Simulation summary

We ran DFT (r2SCAN) on orthorhombic AgCs2NbS4 (0 1 0) (No. 70) (7.0 Å film) and found that its calculated smallest direct gap is 2.543 eV.
We ran HSE03 on the (001) surface of MgRuO4 (P2/c) (5.0 Å film) and found that its calculated smallest direct gap is 1.239 eV.
When monoclinic Al2GaSb3 (0 1 0) (No. 9) (13.0 Å film) is calculated with DFT-PBEsol, the calculated smallest direct gap is 1.006 eV.
When orthorhombic AgCs2CuO4 (No. 38) is calculated with HISS, the calculated smallest direct gap is 3.950 eV.
We ran HSEsol on rhombohedral InS2Te (11-20) (No. 166) (3.8 Å film) (remark: doubtful) and found that its calculated smallest direct gap is 0.639 eV.
When CsBrF6 (R-3m) is calculated with hybrid DFT (HSE06), the calculated smallest direct gap is 5.162 eV.
We ran HSE06+D3 on a two-dimensional (2D) nanosheet of monoclinic MoReS6Ta (No. 8) (1 layer) and found that its calculated smallest direct gap is 1.821 eV.
When rhombohedral Mg2Pb2S5Sn (11-20) (No. 160) (3.9 Å film) is calculated with HISS, the calculated smallest direct gap is 3.333 eV.